Simulation summary

When Mo self-diffusion along the coincidence interface of Mo(110) with N-terminated WC-type TaN(0001) (lattices matched 15:14 by surface cells, in-plane rotation 0.4°, TaN lattice strained to fit by 1.4% and -0.7%) is calculated with GGA-PBEsol (remark: the same calculation in r2SCAN missed its lab check; an idealized interface; may depend on the cell's width), the migration barrier of the Mo self-interstitial (along [-111]) is 3.74 eV and the migration barrier of the Mo self-interstitial (along [1-12]) is 3.74 eV. We ran r²SCAN+rVV10 on Mo self-diffusion in bulk Mo (remark: the same calculation in r2SCAN missed its lab check; the saddle lies below the minimum in this method, so it's no true barrier) and found that its migration barrier of the Mo self-interstitial is -0.02 eV.